intermediate of the gas-phase ligand exchange Ir(EtCp)(cod) + AlH3 → IrH(cod) + AlH2(EtCp), singlet, with both the old and the new bonds; cod: 1,5-cyclooctadiene
functional: r²SCAN-D4//ωB97X-D3(BJ)
remark: not checked against measurements
relative enthalpy at 298 K (vs. separated reactants): -87.1 kJ/mol

perovskite BaZrO3 with 1 Ba replaced by Mg in a supercell of 8 formula units, stress-free, space group Amm2
functional: r²SCAN+rVV10
remark: not checked against measurements
calculated bandgap energy: 3.94 eV

In on Al's site near the interface of Al2O3 on As-terminated In0.5Ga0.5As(001), 5.1 Å deep in a-Al2O3 from interface 1 (top As-terminated (001) surface of In0.5Ga0.5As), 5-fold O-coordinated site
functional: DFT-r2SCAN
remark: one site in one model; shallow levels aren't counted
equilibrium defect charge state across the full band gap of In0.5Ga0.5As: 0.00 e

cubic Sc2O3 (Ia-3), substitutional silicon on the oxygen site (Si(O))
functional: DFT-HSE06
remark: an unsure finite-size correction; the host's gap may be too narrow
(+6/+4) level relative to the valence band maximum: 2.65 eV
(+6/+4) level's depth below the conduction band minimum: 3.06 eV

missing O atom with N added, near the boundary of amorphous SiO2 on amorphous InGaZnO4, depth in a-InGaZnO4 = 3.1 Å, relative to interface 2
functional: DFT-r2SCAN
remark: one site in one model; shallow levels aren't counted; the passivant doesn't stay bonded at the defect; includes a wider rearrangement of the stack; a more oxidized form may be more stable; its depth differs with its charge
equilibrium trap charge state with EF at Ev of a-InGaZnO4: 5 e
thermodynamically stable charge state for EF at the a-InGaZnO4 CBM: -1 e

hydroxylated (001) surface of anatase TiO2 with 4.7 terminal OH groups per nm², surface Ti atom (bonded to 6 O; 1.4 Å below the adsorbate-free surface's top heavy atom) beside intact adsorbed Si(nPr)(OMe)3, surface coverage 0.78 nm⁻²
functional: PBEsol ΔSCF on r²SCAN+rVV10 geometries
remark: its lab check passed, but had no case like this; the real surface's full reconstruction is left out; less sure for a transition metal in a compound
Ti 2p3/2 binding energy shift relative to the substrate peak: -0.15 eV

HI dissociation (HI* → H* + I*) on Mo3Si(110), Si terminated, at an I precoverage of 6.7 per nm², A = 1.35 nm²
functional: RPBE//rev-vdW-DF2
remark: it binds differently on the clean surface
transition-state destabilization relative to the clean surface, both energies referenced to the gas (positive = less stable): 0.85 eV

amorphous mixed oxide of indium, gallium and zinc in the atomic proportions 2:3:1, O atom (bonded to 2 In and 1 Ga; 3.94 Å from the defect) at interstitial H (charge -1; as H on metal; nearest metals In at 1.9 Å, In at 1.9 Å, In at 2.8 Å, Ga at 3.0 Å and Ga at 3.1 Å)
functional: HSE06 on r²SCAN geometries
remark: such values missed their lab check; a learned potential made the glass; usually not the lowest form at this charge; includes a lasting rearrangement of the glass
oxygen-17 quadrupolar coupling C_Q: 3.95 MHz

one O atom on a free-standing graphene sheet with the six carbons of one ring removed, at its landing site
functional: rev-vdW-DF2 on r²SCAN+rVV10 geometries
μ_anti,max (PAW sphere): 0.51 μB
largest local magnetic moment (magnitude, within the PAW sphere): 0.51 μB

zinc oxide ZnO, sulfur–sulfur defect pair (S(O)–S(O)), charge +1, spin 1/2, about Cs symmetry, nucleus: O with 4 Zn at 1.93 to 1.99 Å, 3.36 Å from the atom with the most spin, mean of 2 alike
functional: PBEsol on HSE06 geometries
remark: this charge is never the stable one
isotropic hyperfine parameter a for ¹⁷O: -5.55 MHz
anisotropic part b of the ¹⁷O hyperfine interaction (A∥ = a_iso + 2b): -6.93 MHz
¹⁷O quadrupole coupling constant: -0.56 MHz
local spin population from Voronoi analysis: 0.043 electrons

short-circuited W(110)/ZrO2(001)/W(110) capacitor with a polar Pca2_1 film, t = 10 cation planes, bcc W electrode adopting the film lattice, abrupt interfaces, monodomain, P counted from cubic fluorite, cation planes counted from the interface P points away from
functional: r²SCAN+rVV10
remark: not checked against measurements
mean Bader charge per cation in cation plane 7: 2.68 e
mean Bader charge per cation in cation plane 8: 2.68 e
mean Bader charge per cation in cation plane 9: 2.67 e
mean Bader charge per cation in cation plane 10: 2.29 e

surface reaction CH3N(CH)CH2_ads → CH3NCH2_ads + CH_ads over Pt(111)
functional: rev-vdW-DF2
C-N bond length in the transition state (breaking bond): 2.37 Å
imaginary frequency of the transition state (magnitude, rigid slab): 214 1/cm
net atomic Bader charges summed over the adsorbate in the transition state: -0.13 e
ZPE(TS) − ZPE(reactant state): -0.14 eV